Calculated properties

- InGa5P2Sb4 in P3m1, -1.5% biaxial strain in the (0001) plane: DFT (PBEsol) strain energy per atom 5.025 meV atom⁻¹, mean in-plane stress (negative in compression) -1.968 GPa
- Ba$_2$Au$_3$Pb$_4$As in No. 115: hybrid DFT (HSE06) compression modulus 48 GPa
- LaYTa2O8 in P2, +1.2% shear strain between [010] and [001]: CHGNet 0.3.0 (machine-learned potential) strain energy per atom 0.256 meV atom⁻¹, shear stress τ 0.509 GPa
- Hf$_2$NbTe$_6$ in No. 162, P$\bar{3}$1m configuration, 33% heteroatomic pairs: PET-OMat-S (machine-learned potential) (remark: doubtful: it includes the strain energy of another functional's geometry) ΔE relative to the P$\bar{3}$1m ordered structure (67% unlike pairs) -2.683 meV atom⁻¹
- CrZn$_3$ in No. 139, spin polarization neglected: DFT (PBEsol) unit-cell parameter a 3.662 Å, unit-cell parameter c 15.42 Å, ρ$_{calc}$ 7.970 g cm⁻³, mean distance to the closest neighbouring atom 2.577 Å
- Mn$_2$Hf$_3$Si$_4$ in No. 12: DFT (r2SCAN) ΔH$_f$ -0.58 eV atom⁻¹
- Al$_4$CO$_4$ (aluminum tetraoxycarbide) in No. 36, +0.5% [001] uniaxial strain: DFT (r2SCAN) electron band mass 0.39 m_e
- TaNb$_3$Mo$_3$Al in No. 146: MACE-MPA-0 (machine-learned potential) ΔH$_f$ -0.09 eV atom⁻¹
- cinnabar (mercury sulfide) in No. 154, [1$\bar{1}$00]–[11$\bar{2}$0] shear strain: +3%: QSGW theoretical minimum direct band gap 3.090 eV [experimental value: unstrained HgS (P3121): band gap 2.1 eV (red form)]
- PbGeAs$_2$O$_8$ in No. 12: hybrid DFT (HSE06) ΔH$_f$ -1.40 eV atom⁻¹
- NpAsS in No. 129, ε$_{biax}$ = +1% in the (001) plane: DFT (r2SCAN) volume per atom 21.8 Å³/atom
- CsCdCoH$_6$ in No. 149, external pressure of 9 GPa: AM05 volume per atom 11.2 Å³/atom